DFT results

| compound | symmetry | expt. | method | heat of formation [eV atom⁻¹] |
|---|---|---|---|---|
| InSe₃ | #1 | - | r2SCAN+rVV10 | -0.36 |
| Ti₆Rh₄Au₃ | #139 | - | r2SCAN | -0.64 |
| RbY₇Te₂₀ | #15 | - | r2SCAN+rVV10 | -1.14 |
| Mo₂O₅ (dimolybdenum pentoxide) | #12 | - | r2SCAN+U | -1.93 |
| InTi₄N₅ | #12 | - | r2SCAN | -1.57 |
| Pd₂GaSi | #11 | - | r2SCAN | -0.58 |
| ScTi₈B₁₈ | #191 | - | r2SCAN | -1.09 |
| BaCaSn₂ | #11 | - | r2SCAN | -0.78 |
| Sc5SiSb4 | Cmcm | - | r2SCAN | -1.01 |
| Y(BF₄)₃ | #176 | - | r2SCAN | -3.42 |
| NiIrIn3 | P21/m | - | PBEsol | -0.16 |
| Tl₃VO₄ (thallium(I) orthovanadate) | #44 | - | r2SCAN+rVV10 | -1.70 |
| Sc₃Se₃S | #214 | - | r2SCAN | -2.00 |
| Sc₂TiO₅ | #36 | - | HSE06 | -3.55 |
| NbMoO₄ | #13 | - | r2SCAN | -2.45 |
| BaAuC₆ | #71 | - | r2SCAN+rVV10 | -0.20 |
| ZrCuSi | Pnma | - | r2SCAN | -0.71 |
| Sc₂WRe₃ | #194 | - | r2SCAN | -0.30 |
| MnFe₆Hg | #129 | - | r2SCAN | 0.05 |
| Ga2TaSbO8 | P2/c | - | r2SCAN | -2.12 |
| YGa2Al | P-3m1 | - | r2SCAN | -0.50 |
| DyAl₃C₃ | #194 | - | r2SCAN | -0.44 |
| Sc₆Ni₁₃Pt₃Si₇ | #160 | - | r2SCAN | -0.81 |
| ZrGa₃ | #221 | - | revTPSS | -0.57 |
| Pd₆InBi₁₁ | #8 | - | r2SCAN | -0.20 |
| Be₄As₂O | #122 | - | r2SCAN+rVV10 | -0.75 |
| Na2Ti4O9 | C2/m | - | r2SCAN | -3.07 |
| La₂W₃O₁₂ (lanthanum(III) tungstate) | #113 | La2W3O12 (C2/c): formation enthalpy = -4540 kJ/mol, or -2.768 eV/atom | HSE06 | -2.70 |
| Pb₂TiO₆ | #60 | - | r2SCAN+rVV10 | -1.81 |
| Sc₂GeSe | #166 | - | HSE06 | -1.38 |
| Ho₃Ga₅ | #63 | - | r2SCANh | -0.73 |
| K12BaY13SbS25 | R3 | - | r2SCAN | -2.15 |